DFT results

K2Sb2ZrS6 in P-3, neutral S-on-Sb antisite, 33-atom cell by GGA-PBE => net spin magnetization integrated over the cell 1 Bohr magnetons, maximum site-projected spin moment 0.170 Bohr magnetons
rutile tungsten dioxide by HSE => computed Eg 0.00 eV